Calculated properties

tetragonal HfZrSi₂O₈ in I4̄, neutral Si vacancy (site 1 of 2), 24-atom host supercell
functional: PBE
remark: doubtful
highest spin magnetic moment among all atomic sites: 0.430 μB

MoFe₂B₄ (molybdenum iron boride), (001)-oriented slab, ~12 Å thick, outermost Fe replaced by Os
functional: PBEsol
nearest-neighbor distance averaged over all atoms: 1.968 Å
vertical height h between the lowest and highest atoms: 11.14 Å
distance from a substituted site to the nearest host atom in the film: 2.168 Å

monoclinic LaScO₃ (lanthanum scandium oxide) in C2/m
functional: PBEsol
remark: doubtful: it includes the strain energy of another functional's geometry
E_form: -3.48 eV atom⁻¹

hexagonal Ga₃Nb₃N₈ (gallium niobium nitride) in P6̄
functional: LDA
a-axis length: 8.344 Å
c-axis lattice parameter: 3.266 Å